{"compound": "AlGaS3", "space_group": "R3c", "method": "PET-OMat-S (machine-learned potential)", "Hill-averaged shear modulus G_H [GPa]": 37.69, "polycrystalline Young's modulus (Hill) [GPa]": 99.12, "elastic tensor component C11 [GPa]": 154.1, "elastic tensor component C12 [GPa]": 69.48, "elastic tensor component C13 [GPa]": 50.98, "elastic tensor component C33 [GPa]": 154.2}
{"compound": "Ba2TiSnO6", "space_group": "Fm-3m", "method": "r2SCAN", "Hill-averaged shear modulus G_H [GPa]": 108.0, "polycrystalline Young's modulus (Hill) [GPa]": 267.1, "mixing energy relative to BaTiO3 and BaSnO3 in the P4mm structure [meV atom⁻¹]": -3.823, "isotropic Poisson ratio (VRH)": 0.237, "longitudinal acoustic velocity (polycrystalline average) [km s⁻¹]": 6.860, "transverse acoustic velocity v_T in polycrystalline form [km s⁻¹]": 4.027}